- La2CrO2Br4 (space group P-1, triclinic): r²SCAN+U formation energy -2.51 eV/atom
- KB5C (space group P4/mmm, tetragonal): DFT (r2SCAN) formation energy -0.14 eV/atom
- B2 TiPd (space group Pm-3m, cubic): DFT-PBE net spin moment 0.00 μB/atom
- LiNi5Si2 (space group R-3m, rhombohedral): DFT (r2SCAN) crystal density 7.14 g/cm3, energy relative to competing phases 29 meV atom⁻¹, cohesive energy of the solid 4.70 eV/atom, N(E_F) 0.59 per eV per atom
- Cs2ZrTe3 (space group Cmcm): DFT-PBE calculated smallest direct band-gap energy E_g,dir 1.82 eV
- CoMnO3 (space group R-3), start: r²SCAN: G0W0@r²SCAN QP gap E_g from r2SCAN-based G0W0 1.17 eV, G0W0/r2SCAN lowest spin-allowed direct bandgap 1.20 eV, exchange splitting of the conduction band minimum from G0W0 on top of r2SCAN 0.34 eV, VBM spin splitting from G0W0 with an r2SCAN starting point 1.12 eV
- ThPdAsN (space group P4/nmm, tetragonal): DFT (r2SCAN) crystal density 9.65 g/cm3, energy relative to competing phases -80 meV atom⁻¹, cohesive energy of the solid 5.74 eV/atom, N(E_F) 0.39 per eV per atom
- CaNiAl2 (space group Cmcm, orthorhombic): DFT (r2SCAN) crystal density 3.40 g/cm3, energy relative to competing phases -18 meV atom⁻¹, cohesive energy of the solid 3.98 eV/atom, N(E_F) 0.45 per eV per atom
- HfNi3B4 (space group P63/m, hexagonal): DFT-PBE crystal density 8.76 g/cm3, energy relative to competing phases 162 meV atom⁻¹, cohesive energy of the solid 6.10 eV/atom, N(E_F) 0.37 per eV per atom
- CsRbSr2F6 (space group R3, rhombohedral): DFT-PBE formation energy -3.38 eV/atom
- boron subphosphide (B6P) (space group R-3m, rhombohedral): DFT (r2SCAN) average volume per atom 8.7 A^3/atom
- MgO4H2 (space group P-1, triclinic): DFT (r2SCAN) calculated bandgap 3.03 eV
- vanadium tribromide (VBr3) (space group P63/mcm, hexagonal): r²SCAN+rVV10 net spin moment 0.00 μB/atom
- LaEuOF3 (space group P4/nmm): DFT (r2SCAN) formation energy -4.12 eV/atom
- TiFeSi (space group Pnma, orthorhombic): DFT (r2SCAN) bulk modulus K 161 GPa
- Li2Ti3O6 (space group C2/m, monoclinic): DFT (r2SCAN) (remark: the magnetic order is undecided) largest site-resolved magnetic moment 0.42 μB, magnetisation μ_0M 0.00 T, Fermi-level spin polarization magnitude 0.0 %, energetic preference for ferromagnetism over the lowest-lying alternative ordering -2 meV per magnetic atom